DFT results

Formula  Space group  Theory  Result
Ge1 Si1 Ti1  P2  GGA-PBEsol  density of states N(E) averaged over approximately EF ± 0.4 eV 0.376 states/eV per atom
Fe4SeTe3  P4mm  vdW-DF-cx  density of states N(E) averaged over approximately EF ± 0.2 eV 0.665 states/eV per atom; spin polarisation near the Fermi level 20.04 %; largest single-site spin moment (m_max) 2.306 μ_B